Calculated properties

According to HSE06@PBE, MoSeTe [#164] has a calculated bandgap of 0.9 eV.

According to RPBE, a (110)-oriented surface of L10 AgAu (10.3 Å slab) has a surface energy σ of 0.9 J/m².

According to PET-OMAD-S (machine-learned potential), a 2D sheet of ordered Sn₀.₅Ge₀.₅S [#26] (1 layer thick) (remark: doubtful: it includes the strain energy of another functional's geometry) has a ΔHf of -0.3 eV atom⁻¹.

According to r²SCAN, a neutral Zn vacancy (next to 3 Se and 1 Te) in Zn2SeTe [R3m] (28-atom cell, from the pure elements) has a formation enthalpy of 2.8 eV.

According to GGA-PBE, a (100) surface slab of Al₂O₃ (film thickness ~12 Å) has an E_vac − E_VBM of 6.9 eV.

According to LDA, the Ga_Sn defect in ordered Sn₀.₂₅Si₀.₂₅Ge₀.₅ [#156] (1/9 substitution) (remark: doubtful: it includes the strain energy of another functional's geometry) has a ΔE_sub of -0.1 eV.

According to vdW-DF-cx, the (010) surface of ZnWO4 [P2/c] (5.8 Å film) has an E_vac − E_VBM of 7.4 eV.

According to vdW-DF2, a (112̄0)-oriented surface of MgSnSSe [#160] (3.9 Å slab) has an E_vac − E_CBM of 2.8 eV.

According to r²SCAN, the (10-10) surface of cinnabar-type HgSe [P3121] (13.5 Å film) has a mean nearest-neighbor separation of 2.519 Å, a height difference between the highest and lowest nuclei in the film of 12.86 Å and a min. internuclear distance of 2.496 Å.

At the PW91 level, the Ge_As defect in ordered NbAs₀.₅P₀.₅ [#44] (20% Ge doping) (remark: doubtful) shows a N(E) within ~0.4 eV of EF of 0.358 states/eV per atom.

At the PET-MAD-S 1.6 (machine-learned potential) level, ordered AlP₀.₅Sb₀.₅ [#8] shows an atomic volume of 25 Å3/atom.

At the GGA-PBEsol level, the Lu_Ca defect in ordered Ca₀.₅Sr₀.₅F₂ [#166] (1/4 substitution) shows a lattice parameter a of 3.984 Å, a unit-cell edge length c of 19.52 Å, an average bond length at the dopant site (8 nearest neighbors) of 2.278 Å and a volume change per atom of 1.758 %.

According to GGA-PBE, a (100)-oriented surface of ZnSnO₃ [#12] (18.9 Å slab) has a surface energy σ of 0.6 J/m².

At the rev-vdW-DF2 level, a 2D sheet of BN [#42] (2 layers thick) shows an effective mass of electrons of 0.45 m_0.

At the GLLB-SC level, a sheet of Mo2S2SeTe [Cm] (1 layer) shows a calculated bandgap of 2.1 eV.

At the r²SCAN level, the (010) surface of HfTiC [Cmmm] (3.8 Å film) shows a calculated bandgap of 0.0 eV.